Computed values

Task: estimate the strained cells' levels (r2SCAN, without spin-orbit coupling) result for Ag$_3$InGa$_2$Se$_6$ (I$\bar{4}$).
Answer: electrons' deformation potential 5.1 eV

Q: What does strained cells' levels (r2SCAN, without spin-orbit coupling) give for Cd2SbAs (P212121) (temperature: 600, bands: hse06, carriers: electrons, doping: 19)?
A: The electrons' deformation potential is 2.6 eV.

Task: estimate the strained cells' levels (r2SCAN, without spin-orbit coupling) result for TlInSe2 (R3m) (temperature: 300, bands: hse06, carriers: electrons, doping: 19).
Answer: electrons' deformation potential 0.9 eV

Q: What does strained cells' levels (r2SCAN, without spin-orbit coupling) give for CsInSb$_3$As (P1) (temperature: 600, bands: hse06, carriers: electrons, doping: 19)?
A: The electrons' deformation potential is 1.8 eV.

Q: What does strained cells' levels (r2SCAN, without spin-orbit coupling) give for TlAgCd$_2$Te$_4$ (Pmn2$_1$) (temperature: 300, bands: hse06, carriers: electrons, doping: 19)?
A: The electrons' deformation potential is 4.8 eV.

Task: estimate the strained cells' levels (r2SCAN, without spin-orbit coupling) result for Cd$_2$SnGeO$_6$ (R3) (temperature: 300, bands: hse06, carriers: electrons, doping: 19).
Answer: electrons' deformation potential 6.8 eV

Q: What does strained cells' levels (r2SCAN, without spin-orbit coupling) give for AgScTe$_2$ (P$\bar{4}$2$_1$m)?
A: The electrons' deformation potential is 0.9 eV.

Q: What does strained cells' levels (r2SCAN, without spin-orbit coupling) give for RhIrS$_3$ (R$\bar{3}$) (temperature: 600, bands: hse06, carriers: electrons, doping: 19)?
A: The electrons' deformation potential is 3.8 eV.

Task: estimate the strained cells' levels (r2SCAN, without spin-orbit coupling) result for GeSiTe$_3$ (P$\bar{3}$) (temperature: 600, bands: hse06, carriers: electrons, doping: 19).
Answer: electrons' deformation potential 1.3 eV

Task: estimate the strained cells' levels (r2SCAN, without spin-orbit coupling) result for TaCu$_3$Po$_4$ (P$\bar{4}$3m) (temperature: 600, bands: hse06, carriers: electrons, doping: 19).
Answer: electrons' deformation potential 2.0 eV

Q: What does strained cells' levels (r2SCAN, without spin-orbit coupling) give for AgCuSiTe$_3$ (Cc) (temperature: 600, bands: hse06, carriers: electrons, doping: 19)?
A: The electrons' deformation potential is 5.8 eV.

Task: estimate the strained cells' levels (r2SCAN, without spin-orbit coupling) result for B2O3 (Pbca) (temperature: 300, bands: hse06, carriers: electrons, doping: 19).
Answer: electrons' deformation potential 7.7 eV

Task: estimate the strained cells' levels (r2SCAN, without spin-orbit coupling) result for Bi4Se3S3 (Pmc21).
Answer: electrons' deformation potential 1.9 eV

Q: What does strained cells' levels (r2SCAN, without spin-orbit coupling) give for CuZnAuSiTe$_4$ (I$\bar{4}$)?
A: The electrons' deformation potential is 5.4 eV.

Task: estimate the strained cells' levels (r2SCAN, without spin-orbit coupling) result for rock salt strontium telluride.
Answer: electrons' deformation potential 3.7 eV

Task: estimate the strained cells' levels (r2SCAN, without spin-orbit coupling) result for Cu2ZnO4 (I41/amd).
Answer: electrons' deformation potential 2.1 eV

Task: estimate the strained cells' levels (r2SCAN, without spin-orbit coupling) result for Ag$_2$SiTe$_3$ (Cc) (temperature: 600, bands: hse06, carriers: electrons, doping: 19).
Answer: electrons' deformation potential 5.2 eV

Q: What does strained cells' levels (r2SCAN, without spin-orbit coupling) give for palladium(II) bromide (PdBr$_2$) (P2$_1$/c)?
A: The electrons' deformation potential is 0.5 eV.

Task: estimate the strained cells' levels (r2SCAN, without spin-orbit coupling) result for KBaBi (Pnma) (temperature: 600, bands: hse06, carriers: electrons, doping: 19).
Answer: electrons' deformation potential 1.3 eV

Q: What does strained cells' levels (r2SCAN, without spin-orbit coupling) give for ZnSb$_2$ (P4$_1$2$_1$2) (temperature: 900, bands: hse06, carriers: electrons, doping: 19)?
A: The electrons' deformation potential is 1.7 eV.

Q: What does strained cells' levels (r2SCAN, without spin-orbit coupling) give for α-PbO2-type germanium dioxide (temperature: 300, bands: hse06, carriers: electrons, doping: 19)?
A: The electrons' deformation potential is 14.1 eV.

Q: What does strained cells' levels (r2SCAN, without spin-orbit coupling) give for gamma′-V2O5 (Pnma) (temperature: 900, bands: hse06, carriers: electrons, doping: 19)?
A: The electrons' deformation potential is 0.4 eV.

Q: What does strained cells' levels (r2SCAN, without spin-orbit coupling) give for Tl$_2$InGaTe$_4$ (P4$_2$/mcm)?
A: The electrons' deformation potential is 1.6 eV.

Task: estimate the strained cells' levels (r2SCAN, without spin-orbit coupling) result for SnAs$_2$ (Pbam) (temperature: 900, bands: hse06, carriers: electrons, doping: 19).
Answer: electrons' deformation potential 2.4 eV

Task: estimate the strained cells' levels (r2SCAN, without spin-orbit coupling) result for GaSiO$_2$N (C2/m) (temperature: 300, bands: hse06, carriers: electrons, doping: 19).
Answer: electrons' deformation potential 7.8 eV

Q: What does strained cells' levels (r2SCAN, without spin-orbit coupling) give for AgCd$_2$GaTe$_4$ (I$\bar{4}$2m) (temperature: 300, bands: hse06, carriers: electrons, doping: 19)?
A: The electrons' deformation potential is 5.8 eV.

Task: estimate the strained cells' levels (r2SCAN, without spin-orbit coupling) result for HgAs$_2$ (P4$_1$2$_1$2) (temperature: 600, bands: hse06, carriers: electrons, doping: 19).
Answer: electrons' deformation potential 3.6 eV

Task: estimate the strained cells' levels (r2SCAN, without spin-orbit coupling) result for TlScSe$_2$ (P6$_3$/mmc) (temperature: 900, bands: hse06, carriers: electrons, doping: 19).
Answer: electrons' deformation potential 2.0 eV

Task: estimate the strained cells' levels (r2SCAN, without spin-orbit coupling) result for KBaBiUO7 (Ama2).
Answer: electrons' deformation potential 2.5 eV

Task: estimate the strained cells' levels (r2SCAN, without spin-orbit coupling) result for Hf$_4$Zr$_6$Rh$_9$AuPb$_2$Bi$_8$ (P$\bar{4}$) (temperature: 900, bands: hse06, carriers: electrons, doping: 19).
Answer: electrons' deformation potential 1.9 eV

Task: estimate the strained cells' levels (r2SCAN, without spin-orbit coupling) result for marcasite-type osmium ditelluride (temperature: 300, bands: hse06, carriers: electrons, doping: 19).
Answer: electrons' deformation potential 2.5 eV

Task: estimate the strained cells' levels (r2SCAN, without spin-orbit coupling) result for Na2In2Bi2Sb5As (Pmn21).
Answer: electrons' deformation potential 3.2 eV